DFT results

[r²SCAN-D4//ωB97X-D3(BJ)] the gas-phase dissociative ionization e⁻ + InH(NEtMe) → In(NEtMe)⁺ + H + 2 e⁻ (remark: not checked against measurements): thermochemical threshold energy at 0 K = 7.90 eV
[RPBE//rev-vdW-DF2] adlayer of NO on Al-terminated γ-TiAl(110), 1.37 nm² cell (remark: not checked against measurements; at best metastable in rev-vdW-DF2; a structure isn't fully relaxed): mean adsorption energy per adsorbate (negative if bound) (11.0 per nm²) = -1.89 eV
[r²SCAN+rVV10 on r²SCAN geometries] (100)-oriented Si0.5Ge0.5 (2×1 reconstruction, starting termination of one H per dimer atom, subsequent HCl uptake of 0.8 nm⁻²), recoil ejection of Cl from the surface, kick along the outward normal to the Cl atom, which has 1 Cl-Si bond to the surface and is outermost, 1.22 nm² cell at 0 K (remark: not checked against measurements): frozen-atom removal energy (to take neutral Cl far away with every atom frozen) = 4.25 eV
[rev-vdW-DF2] the reaction cyclo[C(C(CH2)2)CHCHC(CH3)CHCH]* + O* → cyclo[C(C(CH2)2)CCHC(CH3)CHCH]* + OH* on Ru(10-15): C-H distance in the transition state (breaking bond) = 1.74 Å, H-O distance in the transition state (forming bond) = 1.06 Å, magnitude of the transition state's imaginary frequency (rigid slab) = 172 cm-1, net Bader charge on the adsorbate in the transition state = -1.44 e, zero-point correction to the forward barrier = -0.05 eV
[rev-vdW-DF2] BuNH2 adsorbed on bare β-Mo2N(001), coverage 0.69 per nm², intact (remark: the surface is metastable, as it has a lower form): shortest bond from adsorbate N to surface Mo = 2.28 Å
[rev-vdW-DF2] CO2* → CO* + O* on Ni(111) (remark: this method missed its lab check): activation barrier from the adsorbed reactant = 0.49 eV, energy of the transition state relative to the gas-phase reactant = 0.33 eV
[r²SCAN ΔSCF on r²SCAN+rVV10 geometries] surface-hydroxylated (0001) α-Al2O3 (areal density of bridging OH = 15.3 nm⁻²), C atom (in a molecule with no bond to the surface; bonded to 3 F and C; one of 2 alike) of intact adsorbed hexafluoroacetylacetone (enol), coverage 0.73 per nm² (remark: its lab check passed, but had no case like this; at best metastable, as a reacted form is lower; less sure, as electrons probably drifted into a level that the hole pulls down): core-level C 1s binding energy (from the vacuum level of the adsorbate-free surface, calibrated to one measured line) = 297.72 eV
[transition-state theory with Eckart tunneling on r²SCAN-D4//ωB97X-D3(BJ)] oxidative addition reaction RhH(CO)3 + SiH2Cl2 → RhH(SiH2Cl)Cl(CO)3 in the gas phase (remark: the same calculation in ωB97M-V missed its lab check on rates; may be far slower at low pressure): log10 of the rate constant in cm³ molecule⁻¹ s⁻¹ (100 °C, high-pressure limit) = -22.7, log10 of the rate constant in cm³ molecule⁻¹ s⁻¹ (200 °C, high-pressure limit) = -21.2, log10 of the rate constant in cm³ molecule⁻¹ s⁻¹ (300 °C, high-pressure limit) = -20.1, log10 of the rate constant in cm³ molecule⁻¹ s⁻¹ (400 °C, high-pressure limit) = -19.4
[PBE0-D3(BJ)] gas-phase reaction Cr(acac)3 + H2O → Cr(OH)(acac)2 + Hacac, acac: acetylacetonato (remark: not checked against measurements; the saddle lies below the separated products; the barrier from the reactants' complex may be much higher): activation enthalpy at 298 K (one step, from separated reactants) = 90.3 kJ/mol, activation entropy at 298 K and 1 bar (one step, from separated reactants) = -135 J/(mol K)
[DFT-PBEsol] diffusion of the Si vacancy in bulk C11b MoSi2 (remark: not checked against measurements): migration barrier = 0.59 eV
[r²SCAN+rVV10] w-AlN:La with La at 8.33% of cation sites, located in every other (0001) cation plane, stress-free, Al44La4N48 cell, uniform polarization reversal through the layered hexagonal structure (remark: not checked against measurements): switching barrier = 325.4 meV per formula unit, energy of the reversed state relative to the start, with the dopants left in place = 0.0 meV per formula unit, spontaneous polarization (half the charge switched along c) = 128.7 μC/cm²
[PBE0-D3(BJ)/SMD//B3LYP-D4] aqueous Si–Ge scission in a Si(GeH3)(OH)2-GeH3 cluster used to model SiGe (H2O as the attacking species, ethylenediamine as the promoter), 3 further explicit waters, etchant at 1 mol/L, associative path (remark: this method missed its lab check): Gibbs energy of the reactant complex relative to the separated reactants (25 °C) = -8.1 kJ/mol, Gibbs energy of the first transition state relative to the separated reactants (Si-O forms and H transfer, 25 °C) = 35.5 kJ/mol, Gibbs energy of the first intermediate relative to the separated reactants (adduct, 25 °C) = 22.6 kJ/mol, Gibbs energy of the second intermediate relative to the separated reactants (with the bond broken and a new group on the center, 25 °C) = -23.3 kJ/mol, Gibbs energy of the third transition state relative to the separated reactants (H transfer, 25 °C) = -8.4 kJ/mol, Gibbs energy of the product complex relative to the separated reactants (25 °C) = -84.9 kJ/mol
[DFT-PBEsol] anatase-structured TiO2, (101) film at 0% biaxial strain, space group I41/amd, the ideal anatase cell's axes (remark: not checked against measurements): lattice constant a = 3.770 Å, lattice constant b = 3.770 Å, lattice constant c = 9.553 Å, volume per formula unit = 33.94 Å³
[ωB97M-V//ωB97X-D3(BJ)] the gas-phase dissociation SiHClI⁺ → SiHCl + I⁺ (remark: not checked against measurements): dissociation energy at 0 K = 4.54 eV
[a collision-limit estimate on ωB97M(2)//PBE0-D3(BJ)] gas-phase reaction YCp3(SMe2) → YCp3 + Me2S (remark: not checked against measurements): log10 of an upper bound on the high-pressure rate constant in s⁻¹ (200 °C) = 10.8, log10 of an upper bound on the high-pressure rate constant in s⁻¹ (300 °C) = 12.0, log10 of an upper bound on the high-pressure rate constant in s⁻¹ (400 °C) = 12.9
[ωB97M(2)//PBE0-D3(BJ)] gas-phase reaction MoH6 + NH3 → MoH5(NH2) + H2 (remark: not checked against measurements; the reactants first form a complex; the barrier from the reactants' complex may be much higher): activation enthalpy at 298 K (one step, from separated reactants) = -29.8 kJ/mol
[optB88-vdW//rev-vdW-DF2] CH3CH* → CH3C* + H* on Rh(111) (remark: the same calculation in rev-vdW-DF2 missed its lab check): activation barrier from the adsorbed reactant = 0.03 eV
[r²SCAN+rVV10] pseudomorphic Ru on Os(0001) (remark: this method missed its lab check on wetting): energy per atom to add monolayer 1 from the unstrained bulk metal (negative if it wets) = -0.17 eV, energy per atom to add monolayer 2 from the unstrained bulk metal = 0.03 eV, energy per atom to add monolayer 3 from the unstrained bulk metal = -0.02 eV, change in surface energy from the first monolayer, against the bulk metal = -0.41 J/m², binding energy per atom of the first monolayer against free atoms (positive if bound) = 6.84 eV, energy per atom to bury the first monolayer under the substrate's top layer = 0.17 eV
[r²SCAN-D4//ωB97X-D3(BJ)] gas-phase dissociative ionization e⁻ + InMe2(NSi2H6) → InMe2⁺ + NSi2H6 + 2 e⁻ (remark: not checked against measurements): thermochemical threshold energy at 0 K = 9.32 eV
[ωB97M-V//ωB97X-D3(BJ)] gas-phase dissociative electron attachment e⁻ + SnMe3Br → SnMe2Br + CH3⁻ (remark: not checked against measurements): thermochemical threshold energy at 0 K = 2.88 eV
[r²SCAN+rVV10] amorphous SiO2 with 4.1 OH per 100 Å² of surface, full inhibitor layer of acetylacetone (enol) (bound by Hacac → C5H7O2* + H*, opening a bond of the surface), 1.45 nm² cell, 0.7 molecules per nm² (remark: one more molecule would fit; one patch of a glass that a learned potential made; the slab has a lower form; this layer may not form): mean length of the O-Si bonds to the surface = 1.82 Å, mean Bader charge of a molecule's largest adsorbed fragment = -0.81 e, change in the cell's dipole moment from the uninhibited surface (positive if its positive end points outward) = 0.84 e Å
[rev-vdW-DF2 with HSE06 band edges] cubic SrTiO3 (space group Pm-3m), Sb on Sr's site, with the pure elements as reservoirs (remark: not checked against measurements): formation energy with Fermi level in mid gap = 4.39 eV, most stable charge with Fermi level in mid gap = 1 e
[LAK on r²SCAN geometries] amorphous gallium zinc oxide with an atomic Ga:Zn ratio of 1:1, O atom (bonded to 3 Ga; 2.38 Å from the defect) (the higher in coupling of 2 such) at interstitial H (charge -1; as a hydroxyl; nearest metals Ga at 2.4 Å, Zn at 2.4 Å, Ga at 2.7 Å, Ga at 2.8 Å and Ga at 2.8 Å) (remark: such values missed their lab check; a learned potential made the glass; metals trap two of the electrons, and in HSE06 such forms are almost never as stable as charge +1; includes a lasting rearrangement of the glass): quadrupole coupling C_Q of ¹⁷O = 5.50 MHz
[r²SCAN+rVV10] otherwise H-terminated Si(110), band of the antisymmetric deformation of SiH3 bonded to Ge (2 modes per cell) at the reacting site after the step SiH4(g) → SiH3* + H* (at two bonded surface atoms (bare Ge and bare Ge)), 1.3 nm² cell (remark: the product may have lower forms): harmonic wavenumber (intensity-weighted mean) = 938 cm-1, harmonic wavenumber with D in place of H = 672 cm-1